Calculations on the Sc₁₅Hf₇Al₁₃C₂₈ (0001) surface (R3, No. 146) with DFT (r2SCAN) (remark: on the HfAl6 side of (0001), C next to Hf, H to C) yield a r2SCAN energy of CH₄ fragments coadsorbed on neighboring sites of -0.28 eV.
Calculations on CdBeS2 (I-42d) with HSE06 with spin-orbit coupling where it matters, averaged at 300 K, over all directions yield an average hole effective mass (HSE06) of 0.82 m_e.